At the HSE06 level, a (001)-oriented film of FeRh2Al8 (about 11 Å thick (on the ordered crystal's own axes)) (remark: not the ground state) shows a theoretical VBM–CBM gap of 0.00 eV.
At the HSE12s level, La8PtAu2 (C2/m) shows a theoretical VBM–CBM gap of 0.00 eV.
According to HISS, the Pd3AgTe (010) surface (P2_1/m) (4.7 Å film) has a theoretical VBM–CBM gap of 0.00 eV.
According to HSE06, the CaSc4Zn5 (110) surface (P4/mmm) (7.1 Å film) has a theoretical VBM–CBM gap of 0.00 eV.
According to HSE06, the (11-20) surface of BaNiO3 (P63mc) (11.2 Å film) has a theoretical VBM–CBM gap of 2.67 eV.
At the HSE06 level, the LaAgInGa (110) surface (F-43m) (10.0 Å film) shows a theoretical VBM–CBM gap of 0.00 eV.
At the vdW-DF3-opt1 level, ScZrCoSi2 (C2/m) shows a theoretical VBM–CBM gap of 0.00 eV.
According to BLYP, the LaYIrGa (010) surface (Amm2) (8.3 Å film) has a theoretical VBM–CBM gap of 0.00 eV.
At the PBEsol level, the (110) surface of La2OSe2 (Cmc21) (16.1 Å film) shows a theoretical VBM–CBM gap of 1.35 eV.
At the LDA level, BaCaScTaO6 (F-43m) shows a theoretical VBM–CBM gap of 3.09 eV.
According to r2SCAN+D3(BJ), the RbGaPH (11-20) surface (P3m1) (5.9 Å film) has a theoretical VBM–CBM gap of 1.57 eV.
At the HSE06 level, Ca2AlBiO6 (P2_1/c) shows a theoretical VBM–CBM gap of 3.39 eV.
At the HSE06 level, the (101) surface of V2Sn (I4/mmm) (15.2 Å film) shows a theoretical VBM–CBM gap of 0.00 eV.
At the HSE03 level, the In5Cl3I2 (100) surface (C2/m) (6.3 Å film) shows a theoretical VBM–CBM gap of 2.39 eV.
According to r2SCAN+SOC, Sc2Au3In (P-3m1) has a theoretical VBM–CBM gap of 0.00 eV.
According to HSEsol, NaCdPS4 (I-4) has a theoretical VBM–CBM gap of 3.93 eV.